Task: estimate the HSE result for orthorhombic Sr3Ga4O9 [Cmm2].
Answer: magnetic moment 0.0 μB/atom